Zr<sub>2</sub>Rh (space group I4/mcm)
functional: PET-MAD-S 1.6 (machine-learned potential)
enthalpy of formation: -0.60 eV/atom

PbSe<sub>2</sub>O<sub>5</sub> (space group P2<sub>1</sub>/c)
functional: r²SCAN+rVV10
remark: doubtful
average electron effective mass: 1.66 m_e